Computed values

At the DFT-PBEsol level, CdNiMn2Sb2 (space group R3m, no. 160) shows a net magnetic moment μ of 1.24 μB/atom.
At the PBE+D3(BJ) level, Nb2Mo2S5Se3 (space group P3m1) shows an average volume per atom of 18.8 Å3/atom.